First-principles data

Crystal & Symmetry & Functional & Band-gap ZPR (fixed lattice, r2SCAN phonons) [meV] & Band gap renormalization at 300 K (fixed lattice, r2SCAN phonons) [meV] \\
\hline
wolframite-type ScNbO$_{4}$ & P2/c, no. 13 & r2SCAN's harmonic phonons & -584 & -674 \\